Simulation summary

Ti₃Fe₅RuSi₃ in Imm2
functional: rev-vdW-DF2
energy of mixing from TiFe2Si and TiRu2Si in the Fm-3m structure: 20.11 meV/atom